First-principles data

r²SCAN-D4/SMD//B3LYP-D4 with no outer waters gives the aqueous equilibrium [V(H2O)6]³⁺ + C2O4²⁻ ⇌ [V(C2O4)(H2O)4]⁺ + 2 H2O (ligand, in any protonation state: oxalate) (remark: the same calculation in ωB97M-V/SMD missed its lab check; the method's mean absolute error on like measurements is 10.1 log units) a log stability constant (log₁₀ K) at 25 °C of 26.8.